Measurements on FeSi (phase not stated) find a saturation moment per atom of 0.1 μB (5 K, disordered alloy, per Fe atom, magnetisation measurements). B20 FeSi was studied in LAK (remark: in its own antiferromagnetic order), where its net spin moment equals 0.0 μ_B/atom.
Ti2SnC MAX phase [P63/mmc] was studied in LAK, where its C33 equals 275 GPa, its C44 equals 101 GPa and its C66 equals 94.5 GPa.